Simulation summary

PET-OMat-S (machine-learned potential) predicts that Nb₃V₂CN₄ (space group No. 166) (remark: without LO-TO splitting) has a highest-frequency Γ mode without LO–TO splitting of 642 cm^-1.